DFT results

compound	space group	functional	computed smallest direct gap [eV]
ScGe2TaO6	Fm-3m	mBJ	2.611
AlInScN3	P3m1, #156	HSEsol	2.681